compound	space group	case	theory	DOS within ~0.4 eV of E_F [states/eV per atom]
Nb3Au	Pm-3n	Sb substituting for Nb, 4.17% Sb	HSEsol	0.819